Task: estimate the AMSET without the carriers' screening of phonons (r2SCAN's bands fitted to HSE06's, with spin-orbit coupling) result for LiTlPbO₄ (space group Imma).
Answer: n-type carrier mobility at 600 K computed with AMSET 25 cm²/Vs, AMSET-calculated power factor (PF) at 600 K, maximised over electron concentration 2.2 μW/(cm K²), Seebeck coefficient calculated with AMSET at 600 K and an electron concentration of 10¹⁹ cm⁻³ -226 μV/K, peak n-type ZT at 600 K with an assumed lattice thermal conductivity 0.12, AMSET-calculated n-type mobility at 600 K along the axis with the second-highest mobility 26 cm²/Vs and 1/τ_POP (electrons, pure crystal, 600 K) 196.0 per ps

Q: What does AMSET without the carriers' screening of phonons (r2SCAN's bands fitted to HSE06's, without spin-orbit coupling) give for BaAc₃Co₃NiC₈ (space group P4₁) (temperature: 600, bands: hse06, carriers: electrons, doping: 19)?
A: The n-type carrier mobility at 600 K computed with AMSET is 19 cm²/Vs, the AMSET-calculated n-type mobility at 600 K along the axis with the second-highest mobility is 18 cm²/Vs, the POP share of the total electron scattering rate at 600 K (pure crystal) is 99 %, the 1/τ_POP (electrons, pure crystal, 600 K) is 70.2 per ps, the electron mobility at n = 10¹⁹ cm⁻³ and 600 K (AMSET) is 18 cm²/Vs and the electrical conductivity σ calculated with AMSET for 10¹⁹ cm⁻³ electron doping at 600 K is 28 S/cm.

Task: estimate the AMSET without the carriers' screening of phonons (r2SCAN's bands fitted to HSE06's, with spin-orbit coupling) result for Cu₃Hg₂Ga₃Ge₄Te₁₆ (space group P4̄).
Answer: n-type carrier mobility at 600 K computed with AMSET 26 cm²/Vs, AMSET-calculated power factor (PF) at 600 K, maximised over electron concentration 12.4 μW/(cm K²), Seebeck coefficient calculated with AMSET at 600 K and an electron concentration of 10¹⁹ cm⁻³ -389 μV/K, peak n-type ZT at 600 K with an assumed lattice thermal conductivity 0.56, AMSET-calculated n-type mobility at 600 K along the axis with the second-highest mobility 35 cm²/Vs and 1/τ_POP (electrons, pure crystal, 600 K) 79.6 per ps

Q: What does AMSET without the carriers' screening of phonons (r2SCAN's bands fitted to HSE06's, with spin-orbit coupling) give for Ba₂SrNi₃O₉ (space group R3̄c) (temperature: 600, bands: hse06, carriers: electrons, doping: 19)?
A: The n-type carrier mobility at 600 K computed with AMSET is 1 cm²/Vs, the AMSET-calculated n-type mobility at 600 K along the axis with the second-highest mobility is 1 cm²/Vs, the POP share of the total electron scattering rate at 600 K (pure crystal) is 98 %, the 1/τ_POP (electrons, pure crystal, 600 K) is 378.3 per ps, the electron mobility at n = 10¹⁹ cm⁻³ and 600 K (AMSET) is 1 cm²/Vs and the electrical conductivity σ calculated with AMSET for 10¹⁹ cm⁻³ electron doping at 600 K is 1 S/cm.